According to DFT-r2SCAN, Na3AlF6 (P21/c) has a mean Bader charge (Na) of 0.91 e, a mean Bader charge (Al) of 2.63 e and a mean Bader charge (F) of -0.89 e.